Within DFT-PBEsol, ordered Cd$_{0.6}$Zn$_{0.4}$O (R-3m) is found to have a mean atomic volume of 11.6 Å^3/atom. Within PET-OMat-S (machine-learned potential), ordered ZnS$_{0.8}$Se$_{0.2}$ (R3m) is found to have a mean atomic volume of 20.9 Å^3/atom.